Computed values

1. amorphous mixed oxide of indium, gallium and zinc in the atomic proportions 2:1:3, O atom (bonded to 3 In and 1 Zn at 2.01 to 2.27 Å), pristine structure from quench run 6: LAK on r2SCAN geometries (remark: such values missed their lab check; a learned potential made the glass) ¹⁷O quadrupolar coupling constant C_Q 2.44 MHz
2. aluminum nitride, N-site S complexed with Al-site Ca, charge +1, spin 1/2, about Cs symmetry, nucleus: Al with 4 N at 1.86 to 1.90 Å, 1.9 Å from the atom with the most spin, mean of 2 alike: PBEsol on HSE06 geometries (remark: the sign means little, as η is near 1) ²⁷Al quadrupolar coupling constant 4.42 MHz
3. cleavage of fluorine from surface-bound PF3, with PF2 and F both staying adsorbed, on Ni2Al3(10-11) terminated by aluminum: optB88-vdW//rev-vdW-DF2 (remark: the same calculation in rev-vdW-DF2 missed its lab check; no saddle, as the path falls straight to the products; further bonds break past the saddle; the top lies below the separated reactants or products) energy of the highest point on the proposed path relative to the gas-phase reactant -1.91 eV
4. bare monoclinic HfO2(-111), one impact of a neutral 25 eV Br atom, incident along the normal, aimed at a point 0.1 Å from the highest Hf atom, on a line that passes 1.69 Å from O at the top and 0.10 Å from Hf 0.9 Å below the top, slab at 0 K: r2SCAN molecular dynamics (remark: the total energy wasn't well conserved; one trajectory, not a mean) total kinetic energy of the atoms remaining at the end of the 554 fs trajectory 5.83 eV, net potential energy gained by the end of the 554 fs simulation 7.34 eV, energy dissipated by the damping representing the surrounding solid by the end of the 554 fs run 9.14 eV
5. alpha-Al2O3 in R-3c, C on O's site next to Zn on Al's site, charge +2, spin 1/2, about C1 symmetry, nucleus: C with 2 O at 1.41 to 1.42 Å, 1 Zn at 2.11 Å and 1 Al at 2.18 Å, part of the defect and with the most spin: DFT-HSE06 A(¹³C) principal value (smallest in magnitude) 36.9 MHz, middle principal component of the carbon-13 HFC tensor (ordered by magnitude) 39.8 MHz, largest-magnitude principal component of the carbon-13 HFC tensor 251 MHz, core polarisation term of the ¹³C isotropic HFCC -80.3 MHz
6. an O vacancy with added F near the interface of orthorhombic Hf0.5Zr0.5O2(100) on amorphous SiO2, 0.3 Å into the orthorhombic Hf0.5Zr0.5O2 from interface 2: DFT-r2SCAN (remark: one site in one model; the defect moves or rebonds away from this site; includes a wider rearrangement of the stack; not checked against measurements) energy of the passivation reaction with F2 molecules (negative if exothermic), Fermi energy at mid-gap of o-phase Hf0.5Zr0.5O2 -4.04 eV, passivation reaction energy (negative if exothermic) from HF, releasing 1/2 H2 (Fermi level at mid-gap of orthorhombic Hf0.5Zr0.5O2) -1.22 eV
7. BN in F-43m, B on N's site, net spin 0 μB at charge +4 and 1 μB at charge +3: HISS + one-dimensional multiphonon theory with HSE06 coupling (remark: one charge is never the lowest (negative U); an unsure charge correction; the repulsion is overstated; such values missed their lab check badly, and real capture can be far faster) σ_p (direct multiphonon, 300 K, q = +3) 1.1e-23 cm²
8. gallium arsenide, Ga-site Be complexed with an As antisite on the Ga site, charge -1, atom: As with 1 Be at 2.29 Å and 3 Ga at 2.45 Å, 2.3 Å from the defect: r2SCAN ΔSCF (remark: such values missed their lab check; one k-point can split like atoms by about 0.3 eV) binding-energy shift of the As 3d photoemission peak from its position in the defect-free material -0.44 eV, initial-state contribution to the As 3d core-level shift relative to the perfect crystal -0.47 eV, core-hole screening component of the arsenic 3d XPS chemical shift vs. the defect-free crystal 0.03 eV
9. extra Sc atom in organosilicate glass (SiCOH) with one methyl group to three Si, defect charge +1, E_F at mid-gap, mean over cells (lowest-energy site in each): HSE06 on r2SCAN geometries (remark: not checked against measurements; the glass is a bond-switching model) solution energy relative to an isolated Sc atom -4.22 eV
10. Al3Lu in Pm-3m, vacancy on the Lu sublattice complexed with O at an interstitial site: DFT-r2SCAN defect relaxation volume (216-site supercell) 0.9 Å^3, distance from the point-defect atom to the closest aluminum atom 1.79 Å, d(O–vac) 1.92 Å, Q_Bader(O), defect atom -1.85 e
11. adsorbate-free Rh (111) facet, Ti atom (bonded to 4 I, and to 4 Rh of the surface) of intact adsorbed TiI4, surface coverage 1.01 nm⁻²: PBEsol ΔSCF on r2SCAN+rVV10 geometries (remark: not checked against measurements; partly dissociated, with a bond stretched by over 18%; at best metastable, as a reacted form is lower; less sure for a transition metal in a compound) core-level Ti 2p3/2 binding-energy shift (relative to Ti bonded to 4 I in gaseous titanium tetraiodide, after adding the adsorbate-free surface's work function) -3.11 eV
12. single Rh adatom at a square-microfacet (A-type) step on the Os(0001) surface: transition-state theory on RPBE with r2SCAN+rVV10's prefactor (remark: the same calculation in r2SCAN+rVV10 missed its lab check on barriers) terrace site-to-site jump frequency per path at 25 °C 2500 s⁻¹, terrace site-to-site jump frequency per path at 100 °C 180000 s⁻¹, terrace site-to-site jump frequency per path at 250 °C 2.2e+07 s⁻¹, terrace site-to-site jump frequency per path at 400 °C 3.3e+08 s⁻¹
13. O vacancy near the interface of a-HfO2 on ML WSe2, a-HfO2 side, 2.5 Å from interface 1, site with 3 Hf nearest neighbors: HSE06+D3(BJ) (remark: one site in one model; one charge is only metastable; the defect moves or rebonds away from this site; a lower structure may be missing; this method missed its lab check; includes rebonding) vertical charge transition level (+1 → +2, at the charge-+1 geometry) above the valence band edge of monolayer WSe2 0.20 eV, mass-weighted distortion ΔQ (+2/+1) 17.5 amu^½ Å
14. clean InP(110), reaction Zn(CH3)2(g) → ZnCH3* + CH3* (dissociative adsorption; ZnCH3 goes to the P atom and CH3 to the In atom) at two top atoms that face each other across a trough (bare In and bare P), 1.47 nm² cell: transition-state theory on ωB97M-V//r2SCAN+rVV10 (remark: r2SCAN+rVV10 missed its lab check on barriers) log10[k(400 °C)/s⁻¹], starting from the adsorbed state 10.8, log10[k(550 °C)/s⁻¹], starting from the adsorbed state 11.3, log10[k(700 °C)/s⁻¹], starting from the adsorbed state 11.6
15. tin in I41/amd, β-Sn structure, uniaxial tension along [001], other stress components relaxed: DFT-r2SCAN strain perpendicular to both the pulling direction and [100] at 1% axial extension -0.3 %, strain perpendicular to both the pulling direction and [100] at 2.5% axial extension -0.6 %
16. cation-codoped polar orthorhombic HfO2 containing Ga (9.38% of cation sites) and V (9.38% of cation sites), fully relaxed, one Hf26Ga3V3O64 special quasirandom structure (SQS), single-domain, x_1 along the long axis and x_3 along P, with P referenced to fluorite: r2SCAN+rVV10 (remark: not checked against measurements; uncertain, as one strain is very soft; functionals disagree widely) piezoelectric coefficient d33 -1.0 pm/V